Task: estimate the r2SCAN (VASP) result for Na occupying an interstitial site at an APB on the (110) plane of gallium arsenide in F4̄3m (after an in-plane translation from the ideal structure, charge state +1, relative to its most stable bulk site) (remark: not checked against measurements).
Answer: site energy (1.0 Å from the fault's middle, beside 5 Ga and 5 As) -0.029 eV, site energy (1.0 Å from the fault's middle, beside 1 Ga and 3 As) 0.100 eV, site energy (3.0 Å from the fault's middle, beside 4 Ga and 6 As) -0.091 eV, site energy (3.0 Å from the fault's middle, beside 4 As) 0.265 eV, site energy (5.0 Å from the fault's middle, beside 4 As) 0.162 eV and site energy (5.0 Å from the fault's middle, beside 4 Ga and 6 As) 0.014 eV